GGA-PBEsol gives Cd₃Hg₅S₆Se₂ [P3m1, No. 156] a formation enthalpy of -0.35 eV atom⁻¹.

r²SCAN+rVV10 gives In4PbGe3Te4 [Cm] a formation enthalpy of -0.23 eV atom⁻¹.

MACE-MPA-0 (machine-learned potential) predicts that Ag2CaCl4 [C2/m] has a formation enthalpy of -1.40 eV atom⁻¹.

DFT-LDA predicts that ZrSn₂S₅Se [P3m1, No. 156] has a formation enthalpy of -0.92 eV atom⁻¹.

HSE06 hybrid DFT gives Sc₃GaO [Pmmm, No. 47] (remark: doubtful: it includes the strain energy of another functional's geometry) a formation enthalpy of -1.50 eV atom⁻¹.

OFR2 predicts that In₂SnS [I4̄2d, No. 122] has a formation enthalpy of -0.27 eV atom⁻¹.

OFR2 gives HfZr₃H₈ [I4/mmm, No. 139] a formation enthalpy of -0.61 eV atom⁻¹.

RPA@PBEsol gives CoPtH₆ [R3̄, No. 148] (remark: doubtful: it includes the strain energy of another functional's geometry) a formation enthalpy of 0.30 eV atom⁻¹.

optB88-vdW predicts that Sc₂InS [R3̄m, No. 166] (remark: doubtful: it includes the strain energy of another functional's geometry) has a formation enthalpy of -1.29 eV atom⁻¹.

SevenNet-l3i5 (machine-learned potential) predicts that chalcopyrite silver aluminum disulfide has a formation enthalpy of -0.77 eV atom⁻¹.

r²SCAN+D4 gives wurtz-stannite Ag₂CdSiS₄ a formation enthalpy of -0.63 eV atom⁻¹.

DFT-LDA gives magnesium metavanadate [C2/m, No. 12] (remark: doubtful: it includes the strain energy of another functional's geometry) a formation enthalpy of -2.74 eV atom⁻¹. In the lab, it shows a formation enthalpy of -526.19 kcal/mol, or -2.5353 eV/atom (298 K).

MACE-MPA-0 (machine-learned potential) predicts that BaScAuTe₃ [Cmcm, No. 63] has a formation enthalpy of -1.15 eV atom⁻¹.

DFT-LDA gives LiTlInNbTe4 [I222] (remark: doubtful: it includes the strain energy of another functional's geometry) a formation enthalpy of -0.27 eV atom⁻¹.

r2SCAN meta-GGA gives SrMgPdZn [R3m, No. 160] a formation enthalpy of -0.45 eV atom⁻¹.

GGA-PBEsol predicts that rhenium triboride [R3̄m, No. 166] has a formation enthalpy of -0.12 eV atom⁻¹.